When substitutional Si on Ni sites at the (101) twin boundary of MnP-type NiSi (one antisite atom per 1.01 nm²) is calculated with RPBE (remark: not checked against measurements; the antisite atom relaxes over 1 Å off that site), the min E_seg vs. substitutional solute in bulk NiSi (E_seg < 0: segregation favored) is -1.59 eV.